DFT results

Crystal  Method  Remark  Result
HfB12(111) on a BeO(10-10) substrate  r2SCAN+rVV10  this method failed a lab check: work of separation  interfacial work of separation 1.59 J/m2
MnF2(101) on a MoSe2(0001) substrate  r2SCAN+rVV10  -  interfacial work of separation 0.356 J/m2; minimum atom–atom distance between film and substrate 2.95 Å; dipole potential step across the interface 0.412 eV
La2Zr2O7(110) on an ErNiSb(110) substrate  r2SCAN+rVV10  -  interfacial work of separation 0.939 J/m2; minimum atom–atom distance between film and substrate 1.98 Å; dipole potential step across the interface -1.71 eV
LiTaO3(11-20) on a TiO2(100) (P42/mnm) substrate  r2SCAN+rVV10  -  interfacial work of separation 2.61 J/m2; minimum atom–atom distance between film and substrate 1.84 Å; dipole potential step across the interface -0.313 eV
Pm-3m ScPd3(100) on I-4 ZnIn2Se4(100)  r2SCAN+rVV10  this method failed a lab check: work of separation  interfacial work of separation 1.75 J/m2
InGaAs2(100) [zincblende (110)] on a ScAlN2(110) [wurtzite (10-10)] substrate, lattice match 3  r2SCAN+rVV10  -  interfacial work of separation 1.16 J/m2; minimum atom–atom distance between film and substrate 2.19 Å; dipole potential step across the interface 1.62 eV
I41/a BaWO4(101) on Cmc21 Si2N2O(110)  r2SCAN+rVV10  -  interfacial work of separation 1.31 J/m2; minimum atom–atom distance between film and substrate 1.65 Å; dipole potential step across the interface -2.20 eV
CdTe(110) on a PbBi2S4(001) substrate  r2SCAN+rVV10  -  interfacial work of separation 0.304 J/m2; minimum atom–atom distance between film and substrate 2.58 Å; dipole potential step across the interface -0.404 eV
AgScO2(0001) on a CuInS2(101) substrate  r2SCAN+rVV10  -  interfacial work of separation 1.46 J/m2; minimum atom–atom distance between film and substrate 1.89 Å; dipole potential step across the interface -1.61 eV
Na(110) on a Ti3Ge(110) substrate  r2SCAN+rVV10  -  interfacial work of separation 0.988 J/m2; minimum atom–atom distance between film and substrate 2.97 Å; work function difference (Na minus Ti3Ge) -0.822 eV
trigonal Si3N4(10-10) on a Zn3P2(100) substrate  r2SCAN+rVV10  -  interfacial work of separation 1.54 J/m2; minimum atom–atom distance between film and substrate 1.92 Å; dipole potential step across the interface 0.166 eV
P3121 Se(10-10) on P42/mnm ZnF2(100)  r2SCAN+rVV10  -  interfacial work of separation 0.273 J/m2; minimum atom–atom distance between film and substrate 2.76 Å; dipole potential step across the interface -0.720 eV
NiAl(110) on an orthorhombic BaTiO3(010) substrate  r2SCAN+rVV10  this method failed a lab check: work of separation  interfacial work of separation 1.30 J/m2
Al(100) on a BiOF(001) substrate  r2SCAN+rVV10  this method failed a lab check: work of separation  interfacial work of separation 0.580 J/m2
Mg2Si(110) on a Ge(110) substrate, lattice match 3  r2SCAN+rVV10  -  interfacial work of separation 1.63 J/m2; minimum atom–atom distance between film and substrate 2.43 Å; dipole potential step across the interface -0.735 eV
PrPt2(111) on a Ti2C(111) substrate  r2SCAN+rVV10  -  interfacial work of separation 3.75 J/m2; minimum atom–atom distance between film and substrate 2.65 Å; work function difference (PrPt2 minus Ti2C) -0.639 eV